Calculated properties

* amorphous InGaZnO4, Zn atom (bonded to 4 O at 1.92 to 2.11 Å), defect-free, quenched sample 1: LAK on r²SCAN geometries (remark: such values missed their lab check; a learned potential made the glass) ⁶⁷Zn NMR quadrupolar coupling parameter C_Q 17.1 MHz